Calculated properties

1. CaIrO₄(1 1 1̄) surface (P2₁), outermost layer O, subsurface O, O and Ca and, on the other side, outermost layer O, subsurface O, O and O: DFT-r2SCAN average surface energy of the two slab faces 0.78 J/m^2, mean surface stress (fxx + fyy)/2 (tension positive) 1.2 N/m
2. K₂Ca₆Si₄O₁₅ (P2/c), Ca_K defect, in the growth that favours it most: r2SCAN with HSE06 band edges (remark: further charges may be stable) E_form at the VBM (q = +1) -3.73 eV, E_form at the VBM (q = -1) 9.12 eV
3. beta-Bi₂O₃(1 0 0) surface, outermost layer O, subsurface Bi and O: DFT-r2SCAN specific surface energy 0.40 J/m^2
4. TaFe2 (P63/mmc), dilute Mn solute: DFT-r2SCAN (remark: it replaces Ta) dissolution energy at saturation 0.12 eV, ΔV -3.2 Å³ per solute atom, solute magnetic moment 3.6 μ_B
5. Ga(IO₃)₃(101̄0) surface (P6₃), outermost layer O, subsurface O, I and O, from the bulk band edges: DFT-r2SCAN electron affinity 4.61 eV
6. pyrochlore-type La₂Zr₂O₇, Hf_La defect: r2SCAN with HSE06 band edges (remark: further charges may be stable) PL FWHM (300 K, hole capture, initial charge -3) 0.54 eV
7. Zn₄V₂O₉ (P2₁), Zn_V defect, site 2a at 0.14 0.17 0.0, in the growth that favours it most: r2SCAN with HSE06 band edges E_form at the VBM (q = 0) 4.73 eV, E_form at the VBM (q = -2) 7.57 eV, E_form at the VBM (q = -3) 9.41 eV
8. ordered Hf₀.₅Zr₀.₅O₂ (Pc), Y_Zr–Al_Hf pair, an ordered alloy: DFT-r2SCAN Eb for Al_Hf⁻¹ + Y_Zr⁻¹ ⇌ (Al_Hf–Y_Zr)⁻² (energy released on pairing) -0.03 eV